First-principles data

Within r²SCAN+U, Zn2GaMoO5 [P3m1] is found to have an E<sub>form</sub> of -1.90 eV per atom.
MgRu<sub>5</sub> [P312] was studied in r²SCAN, where its E<sub>form</sub> equals 0.03 eV per atom.
Within GW (G₀W₀@r²SCAN), AcS2 [C2/m] is found to have a theoretical VBM–CBM gap of 2.15 eV.
GaScZn<sub>2</sub> [P3] was studied in r²SCAN, where its volumetric mass density equals 6.03 g/cm³, its decomposition energy (negative if stable) equals 35 meV/atom, its cohesive energy per atom equals 2.89 eV per atom and its total density of states (TDOS) at E<sub>F</sub> equals 0.22 per eV per atom.